Simulation summary

With r2SCAN, we obtain for In3GaAs2Sb2 (Pmm2) (+1% uniaxial strain along [010]) a V/N of 30.4 A^3/atom.